Calculated properties

With r2SCAN, we obtain for monoclinic MnFe3PtNi3 (space group Cm, No. 8) (+3.6% shear, axes [010] and [001]) (remark: not the ground state) an electronic density of states near the Fermi level (within about 0.2 eV) of 0.868 states/eV per atom, a spin polarisation near the Fermi level of -65.96 % and a largest single-site spin moment (m_max) of 3.704 μB.